Computed values

Au3 Ga4 Ir1 Y2 [P-4m2] by DFT (r2SCAN) => average net Bader charge per Y atom 1.81 e, average net Bader charge per Ir atom -1.04 e, average net Bader charge per Au atom -1.29 e, average net Bader charge per Ga atom 0.32 e
Ga6 Hf4 Ir7 [Im-3m] by DFT (r2SCAN) => average net Bader charge per Hf atom 1.89 e, average net Bader charge per Ir atom -1.24 e, average net Bader charge per Ga atom 0.19 e